Calculated properties

Within PBE0-D3(BJ), the gas-phase reaction ZrCp2Et2 → ZrCp2HEt + C2H4 (remark: not checked against measurements) is found to have a reaction enthalpy change, ΔH_rxn (298 K) of 104.1 kJ mol⁻¹ and an entropy of reaction at 298 K and 1 bar of 148 J/(mol K).